Electrons in SrBi6V4O20 [P-1] was studied in HSE06+SOC (remark: The electrons are so heavy that they may hop rather than move in bands, which the calculation assumes), where its maximum PF/τ at room temperature equals 6.6 ×10¹⁰ W/(m K² s), its maximum PF/τ at 600 K equals 6.3 ×10¹⁰ W/(m K² s) and its maximum PF/τ at 900 K equals 6.6 ×10¹⁰ W/(m K² s).
Cu2ZnIrO6 [R3] was studied in r2SCAN, where its absolute local spin moment on Ir including SOC equals 0.41 Bohr magnetons and its net spin magnetic moment including spin–orbit interaction equals 0.60 μB per formula unit.
Within r2SCAN+SOC, FeZnGe4 [I4/mcm] is found to have a MAE density of 0.17 MJ/m³ and a magnetocrystalline anisotropy (MCA) of 0.098 meV per magnetic atom.
Within r2SCAN+SOC, CrRu6Ga5 [Immm] is found to have an orbital moment μL of Cr for spins parallel to the c axis of -0.009 Bohr magnetons and a m_orb(Cr) for M ∥ a of -0.004 Bohr magnetons.